Computed values

With PBEsol on HSE06 geometries, we obtain for Nb on Hf's site next to interstitial F in monoclinic HfO2 [P21/c] (charge -1, spin 1/2, about C1 symmetry, nucleus: Nb with 7 O at 2.02 to 2.35 Å and 1 F at 2.50 Å, part of the defect and with the most spin) a net spin within the atom's Voronoi cell of 0.735 electrons.